Simulation summary

When the band of the Si-O stretch of OH bonded to Si (the higher in wavenumber of 2 such; one mode per cell) at the reacting site after the step O-SiH3* + H2O → O-SiH2(OH)* + H2 (earlier: SiH3(NiPr2) binds at O-H and loses NiPr2 as HNiPr2) on α-cristobalite SiO2(101) with 4.9 single silanols per nm² (1.6 nm² cell) is calculated with DFT-PBEsol (remark: not checked against measurements; the product may have lower forms), the per-cell infrared absorption intensity for light polarized normal to the surface is 61 km/mol. We ran r²SCAN+rVV10 on the band of the rock of GeH3 bonded to Si (mixed with the motion of the slab's own bonds; 2 modes per cell) at the reacting site after the step Ge2H6(g) → GeH3* + GeH3* (at two bonded surface atoms (bare Si and bare Ge)) on otherwise H-covered Si(110) (1.3 nm² cell) (remark: not checked against measurements; the product may have lower forms) and found that its per-cell infrared absorption intensity for light polarized normal to the surface is 1.5 km/mol.